* a-InGaZnO (In:Ga:Zn = 3:1:1), In atom (bonded to 6 O; to 5 O without the defect; 3.76 Å from the defect) at interstitial H (charge -1; as H on metal; nearest metals In at 1.8 Å, In at 2.2 Å, In at 2.8 Å, Ga at 3.6 Å and In at 3.6 Å): HSE06 on r²SCAN geometries (remark: such values missed their lab check, which had only other elements; a learned potential made the glass; the structure isn't a minimum in HSE06; usually not the lowest form at this charge; includes a lasting rearrangement of the glass) quadrupole coupling C_Q of ¹¹⁵In -152 MHz
* O-capped TiN(111), 1 ML O at next-layer N sites, H on one O in three, band of the O-H stretch of OH bonded to three Ti (4 modes per cell), 0.9 nm² cell: GGA-PBEsol (remark: an idealized termination) mean length of the stretching bonds 0.972 Å
* OH-terminated α-cristobalite SiO2(101) with 4.9 OH nm⁻² as single silanols, reaction Zn-O-H* + InMe3 → Zn-O-InMe2* + CH4 (next cycle's ligand exchange; following O-H* + ZnMe2 → O-ZnMe* + CH4 and then O-ZnMe* + H2O → O-Zn(OH)* + CH4; the grafted Zn is bonded to one O and one OH of the surface), 1.63 nm² cell: r²SCAN+rVV10 (remark: other bonds change too) zero-point correction to the reaction energy (from the separated reactants to the separated products) 0.06 eV
* RhCl3* → RhCl2* + Cl* on Rh-precovered Al/Rh-terminated RhAl(110) (15.8 Rh/nm²), 1.01 nm² cell: r²SCAN+rVV10//rev-vdW-DF2 (remark: the same calculation in rev-vdW-DF2 missed its lab check on clean surfaces' barriers; the surface itself rearranges) energy of the transition state relative to the gas-phase reactant -5.45 eV
* Al0.25Ga0.75N with Si3N4 films on its polar faces, N vacancy (charge -1; 1.2 Å into the amorphous Si3N4 from the interface at the metal face (0001) of Al0.25Ga0.75N; nearest its centre are Si at 1.1 Å, Ga at 1.8 Å and Si at 1.9 Å) in a stack: PBEsol on HSE06 geometries (remark: atoms' shifts narrowly missed their lab check; one small model of the interface) initial-state Si 2p binding-energy shift caused by the defect (one atom 3.4 Å from the defect's centre) -0.23 eV, initial-state N 1s binding-energy shift caused by the defect (one atom 3.4 Å from the defect's centre) -0.03 eV, initial-state N 1s binding-energy shift caused by the defect (one atom 3.6 Å from the defect's centre) -0.30 eV, initial-state Ga 2p binding-energy shift caused by the defect (one atom 3.6 Å from the defect's centre) -0.34 eV
* Ag at the (11-24)[1-100] symmetric tilt grain boundary in hcp Ru, 1.55 solute atoms per nm²: r²SCAN (remark: this method missed its lab check) segregation energy from its most stable site in bulk Ru (negative if bound) (most stable site) -1.25 eV
* (Ga, Cl) co-doped rutile TiO2 with 1 Ga replacing Ti and 1 Cl replacing O in 16 formula units, lowest arrangement found, stress-free, space group Cm, the ideal rutile cell's axes a ≤ b, single domain at 0 K and fixed strain: LDA (remark: the same calculation in r2SCAN+rVV10 missed its lab check; the rutile cell can't hold a distortion that may lower it; the cell is polar, so this may be a frozen ferroelectric's response; undoped rutile TiO2 comes out much too soft) mean static permittivity 188, static permittivity along a 103, static permittivity along b 103, static permittivity along c 356
* 2H-WS2 in P63/mmc, vacancy of W, net spin 0 μB at charge 0 and 1 μB at charge -1: r²SCAN (remark: such values missed their lab check) emission width at 0 K (electron capture at charge 0) 0.07 eV
* the reaction Si3H8* + F* → SiH3SiH2SiH2* + HF* on Ru/Si-terminated CsCl-type RuSi(110) precovered with 12.3 F per nm², 0.97 nm² cell: RPBE//rev-vdW-DF2 (remark: the layer has a lower arrangement that the search missed; the barrier may be too high, as the path starts above the reactants' lowest state; the surface itself rearranges; the layer rearranges into a lower form than its reference; may include a further rebuilding of the surface; the clean surface was searched harder than the layer) energy of the transition state less that on the clean surface, both relative to the gas 4.57 eV
* layered hexagonal (held flat) AlN with Mg on 8.33% of the cation sites and Si on 8.33% of the cation sites, clamped to the wurtzite phase's (0001) plane at -3% biaxial strain, one quasi-random Al40Mg4Si4N48 cell: r²SCAN+rVV10 (remark: not checked against measurements) energy relative to the wurtzite film 666.8 meV per formula unit
* one Sr atom on free-standing pristine monolayer 1T-HfS2: RPBE on r²SCAN+rVV10 geometries (remark: the same calculation in r2SCAN+rVV10 missed its lab check; may not be converged) energy relative to the free atom (at the transition state for passing through) 2.63 eV
* product complex for the gas-phase ligand-exchange reaction Hf(CH3O)(CH3)3 + Al(CH3)3 → Hf(CH3)4 + Al(CH3O)(CH3)2, singlet: ωB97M-V//ωB97X-D3(BJ) (remark: not checked against measurements) enthalpy at 298 K relative to the separated reactants -103.0 kJ/mol